| Formula | Case | Functional | Remark | Mean bond length d_C–Si from the defect C to its 3 nearest Si atoms (64-atom host supercell, 1×1×1 k-mesh) [angstrom] |
|---|---|---|---|---|
| c-Si | carbon at a substitutional site next to the vacancy, charge state -2, C1 symmetry, close to Cs | RPBE at r2SCAN's lattice | the ground state's spin is unsure | 1.882 |